* Au₆HfNb₂ [R3̄m, #166]: r²SCAN Nb quadrupolar coupling constant CQ (absolute value) 6.35 MHz, highest NQR transition frequency for Nb 1.06 MHz, EFG Vzz (Au) 17.4 ×10²¹ V/m², EFG asymmetry parameter η at the Au site 0.27, Au quadrupolar coupling constant CQ (absolute value) 230 MHz, highest NQR transition frequency for Au 116 MHz
* La6SiN4 [Cmcm]: r²SCAN convex hull distance ΔE_hull 16 meV per atom, E_coh per atom 5.58 eV per atom, DOS at the Fermi level 0.38 per eV per atom, unenhanced Sommerfeld coefficient γ 9.8 mJ/(mol K²), crystallographic density Dx 6.41 g/cm³
* α-stannous sulfide [Pnma, #62]: HSE06 with spin–orbit coupling intrinsic carrier concentration ni at room temperature 1.8e+13 per cm³
* C₁₂H₁₆N₄Na [C2/c, #15]: r2SCAN+rVV10 volume 9 Å³/atom